Simulation summary

short-circuited RuAl/KNbO₃/RuAl (001) heterostructure with Ru-terminated RuAl and with KNbO₃ in the tetragonal P4mm phase, 16 cation planes thick, ending in NbO2 below and KO above, CsCl-type RuAl strained to fit the film, abrupt single-domain model, polarized toward the top interface
functional: r2SCAN+rVV10
remark: not checked against measurements
mean out-of-plane polar cation-anion offset in the bulk: 0.14 Å

4H-SiC [P63mc], N on C's site next to S on C's site, 4H polytype, charge 0, spin 1/2, on the hexagonal site of C and the quasi-cubic site of C, about Cs symmetry, nucleus: C with 4 Si at 1.89 to 1.90 Å, 3.56 Å from the atom with the most spin
functional: HSE06 hybrid DFT
remark: probably depends on the cell's size
isotropic ¹³C hyperfine coupling a: 30.0 MHz
axial ¹³C hyperfine coupling b (A∥ = a + 2b): 0.13 MHz
net spin on the atom (in its Voronoi cell): 0.005 electrons
net s spin on the atom (in its PAW sphere): 0.004 electrons

adsorbed Rh(CH₂CHCH₂)₂ on Rh(100)
functional: rev-vdW-DF2
remark: this method missed its lab check
formation energy (against Rh(s), CH4(g) and H2(g)): 3.99 eV

amorphous phase of In-Ga-Zn-O with 1:4:1 cation stoichiometry, Ga atom (neighbours O at 1.80, 1.86, 1.86 and 1.87 Å; nearest metal Ga at 3.11 Å; 2.56 Å from the defect) at an O vacancy (charge +2; the missing O was bonded to 1 In and 2 Ga; nearest metals Ga at 2.6 Å, In at 2.6 Å, Ga at 2.8 Å, Ga at 3.0 Å and Ga at 3.2 Å)
functional: LAK ΔSCF on r2SCAN geometries
remark: not checked against measurements; a learned potential made the glass; without the cell's charged background, about 0.2 eV higher per unit of positive charge
core-level Ga 2p binding-energy shift (relative to its element's mean in the defect-free film): 0.08 eV

amorphous Ga-Zn-O with Ga:Zn = 2:1, O atom (neighbours Ga at 1.84 Å (which has 4 O), Ga at 1.86 Å (4 O), Zn at 1.91 Å (4 O)), defect-free, quenched sample 1, 1 eV broadening, energy scale calibrated to ZnO's measured peak
functional: LAK with a full core hole on r2SCAN geometries
remark: such values missed their lab check; a learned potential made the glass
onset of the O K-edge absorption (where the cross-section reaches 0.25 Mb): 532.91 eV
centroid of the O K-edge absorption (over 528 to 548 eV): 538.54 eV
peak energy of the O K-edge absorption (the only peak): 536.1 eV

pristine palladium (111) substrate, surface Pd atom (bonded to 9 Pd, and to Al of the adsorbate; level with the adsorbate-free surface's top heavy atom; one of 2 alike) beside the adsorbed product of the step AlMe3 → AlMe2* + Me*, coverage 0.95 per nm²
functional: r2SCAN ΔSCF on r2SCAN+rVV10 geometries
remark: its lab check passed, but had no case like this; the product may have lower forms
core-level Pd 3d5/2 binding energy (from the Fermi level, calibrated to one measured line): 335.46 eV
core-level Pd 3d5/2 binding-energy shift (relative to the substrate's own line): 0.38 eV
initial-state part of the Pd 3d5/2 shift (relative to the substrate's own line): -0.11 eV
final-state (screening) part of the Pd 3d5/2 shift (relative to the substrate's own line): 0.49 eV

a-SiO₂ with 4.1 surface OH sites per nm², band of the symmetric C-H stretch of CH2 bonded to two C (mixed with the symmetric C-H stretch of CH3 bonded to C; one mode per cell) at the reacting site after the step O-H* + O-Si(nPr)Cl2* → (O)2Si(nPr)Cl* + HCl (earlier: Si(nPr)Cl3 binds at O-H and loses Cl as HCl), 1.5 nm² cell
functional: r2SCAN+rVV10
remark: not checked against measurements; one small patch, and a learned potential made the glass; the product may have lower forms
infrared intensity (per cell, field normal to the surface): 20 km/mol

amorphous Cu₅₀Zr₅₀ with one added Pt atom, relaxed from the largest voids, mean over sites
functional: r2SCAN meta-GGA
remark: a learned potential made the glass
Bader charge of Pt (at rest): -1.98 e
Bader volume of Pt (at rest): 24.8 Å³
magnetic moment of Pt (at rest): 0 μB
distance from Pt to its nearest atom (at rest): 2.56 Å

aqueous Si–O bond cleavage by H2O, assisted by H₃PO₄, in the low-k organosilicate model cluster Si(CH₃)(OH)₂-OH, 3 further explicit waters, etchant at 1 mol/L, associative path
functional: LC-ωPBE-D3(BJ)/SMD//B3LYP-D4
remark: this method missed its lab check
Gibbs energy of the reactant complex relative to the separated reactants (25 °C): 19.6 kJ/mol
Gibbs energy of the intermediate relative to the separated reactants (adduct, 25 °C): 80.7 kJ/mol
Gibbs energy of the second transition state relative to the separated reactants (Si-O breaks and 2 H transfers, 25 °C): 81.3 kJ/mol
Gibbs energy of the product complex relative to the separated reactants (25 °C): 21.1 kJ/mol

2H-AlN, defect pair of titanium on the aluminum site and zirconium on the aluminum site (Ti_{Al}–Zr_{Al}), charge +1, spin 1/2, about Cs symmetry, nucleus: Al with 4 N at 1.86 to 1.90 Å, 3.23 Å from the atom with the most spin, mean of 2 alike
functional: r2SCAN on HSE06 geometries
remark: the isotropic part lacks core polarization
isotropic ²⁷Al hyperfine coupling a: 6.35 MHz
axial ²⁷Al hyperfine coupling b (A∥ = a + 2b): 0.87 MHz

hydroxyl-covered monoclinic ZrO₂(1̄11) with a bridging OH density of 4.5 × 10¹⁴ cm⁻², surface Zr atom (bonded to 6 O, and to O of the adsorbate; 1.3 Å below the adsorbate-free surface's top heavy atom) beside the adsorbed product of the step O-Hf(NMe2)3* + H2O → O-Hf(NMe2)2(OH)* + HNMe2 (earlier: Hf(NMe2)4 binds at O-H and loses NMe2 as HNMe2), coverage 0.75 per nm²
functional: r2SCAN ΔSCF on r2SCAN+rVV10 geometries
remark: its lab check passed, but had no case like this; its calibration, in a metal, may not carry over; the product may have lower forms; less sure, as electrons probably drifted into a level that the hole pulls down; less sure for a transition metal in a compound
core-level Zr 3d5/2 binding energy (from the vacuum level of the adsorbate-free surface, calibrated to one measured line): 186.40 eV

AuAl2 [Fm-3m], free-standing 1.06 nm thick (110) film, 5 atomic layers, 300 K, current along [001]
functional: RPBE on rescaled r2SCAN geometries
remark: not checked against measurements
ballistic conductance per width: 9.36 G₀/nm
ballistic conductance per cross-sectional area: 0.673 ×10¹⁵ S/m²
ratio to the bulk's ballistic conductance per area: 0.926
ratio to the bulk's conductivity (at the same constant relaxation time): 0.650

(V_O + H) complex near the SiO₂/4H-SiC interface, polar faces, 3.1 Å into the amorphous SiO2 from interface 1, the Si face, (0001), of 4H-SiC against SiO2
functional: HISS
remark: one site in one model; not checked against measurements
binding energy (positive if bound) relative to a free H atom (charge +1 before and after): 4.27 eV
binding energy (positive if bound) relative to a free H atom (charge 0 before and after): 1.86 eV
binding energy (positive if bound) relative to a free H atom (Fermi level at mid-gap of 4H-SiC): 2.95 eV

reaction Al(iPr-amd)(C2H5)* → Al(iPr-amd)* + C2H5* on Al-terminated Ni2Al3(10-11), iPr-amd: N,N'-diisopropylacetamidinate
functional: optB88-vdW//rev-vdW-DF2
remark: this method puts whole depositions too far uphill
reaction energy (each species adsorbed separately): 0.29 eV

CHOH* → COH* + H* on the Al-terminated NiAl(100) surface
functional: rev-vdW-DF2
remark: this method missed its lab check
activation barrier from the adsorbed reactant: 1.37 eV

TiTaN₂ [I4₁/amd], silicon on the nitrogen site (Si_{N}), an ordered alloy
functional: PBEsol on r2SCAN geometries
remark: not checked against measurements
solution energy (against bulk Si and N2): 6.34 eV